When a free-standing (0001) film of 8 cation layers cut from α (corundum, R-3c) Al2O3 (indexed on a 4.8 × 4.8 × 13.0 Å cell, with 1 H2O taken up on each face per 20 Å² cell) is calculated with LDA on r²SCAN+rVV10 geometries (remark: not checked against measurements), the energy relative to the bulk α (corundum, R-3c) phase and free H2O at 0 K is 86.2 meV per cation.